DFT results

Crystal	Case	Theory	Remark	E_seg vs. slab center (negative favors segregation) [eV per La]
a free-standing (100) film of 6 cation layers cut from polar orthorhombic (Pca21) Hf0.5Zr0.5O2	polar axis c, Hf and Zr in alternate planes, 1×2 cell, bare, doped with 1 La for Hf and 1 F for O per 51 Å² cell, dopants in the outermost cation layer at the face with the lower vacuum level before doping	one-shot HSE06 on r2SCAN+rVV10 orbitals and geometries	the same calculation in r2SCAN+rVV10 missed its lab check; the doped film is only metastable	-2.215